| formula | space group | system | theory | remark | E_vac − E_VBM [eV] | lab value |
|---|---|---|---|---|---|---|
| C | - | Si_C defect in a sheet, 5.56% Si doping | RPBE | doubtful | 4.0 | - |
| wurtzite BP(10-10) surface | P63mc | 8.3-Å-thick slab | WC | - | 5.0 | - |
| O2Si(110) surface | C2221 | 4.4-Å-thick slab | r2SCAN meta-GGA | - | 8.8 | O2Si (amorphous): ionisation energy = 9.4 eV |
| CdHgTe2 | - | film, in (11-20) orientation,, approximately 9 Å thick, {110} in cubic notation | GGA-PBEsol | - | 5.1 | - |
| zircon (O4SiZr) | - | (110) slab, 7.0-Å-thick slab | GGA-PBEsol | - | 7.8 | - |
| HfS8Sn3 | - | nanosheet | r²SCAN+rVV10 | - | 7.0 | - |
| AlO2Rb(100) surface | Pna21 | 8.5-Å-thick slab | HSE06@PBE | - | 4.4 | - |
| 2H-S2Sn | - | nanosheet, 1L | HSE06 hybrid DFT | - | 7.4 | S2Sn (P-3m1): ionisation energy = 6.54 eV |
| AlBr4Tl | C2/m | nanosheet, 1L | DFT-LDA | - | 6.5 | - |
| wurtzite TeZn(10-10) surface | - | 11.1-Å-thick slab | GGA-PBEsol | - | 5.2 | TeZn (phase not stated): ionisation energy = 5.76 eV (photothreshold) |
| Sb4SeTe5(010) surface | C2/m | 8.5-Å-thick slab | GGA-PBEsol | - | 4.8 | - |
| GeHfO4(100) surface | Cmmm | 13.0-Å-thick slab | HSE06@PBE | - | 9.2 | - |